Calculated properties

## TS2, oxidation of Si-Sn by the HO2⁻ ion in water, cluster SiH2(OH)-SnH3 (model of SiGeSn), 3 further explicit waters, etchant at 1 mol/L, multistep oxidation; at this point: Sn-O forms, Si-Sn breaks, O-O breaks and H transfer
ωB97M-V/SMD//B3LYP-D4 results
Si-Sn Wiberg bond order (bond to the leaving group): 0.67
intrinsic atomic orbital charge on the central Si: 1.02 e
intrinsic atomic orbital charge on the leaving Sn: 0.32 e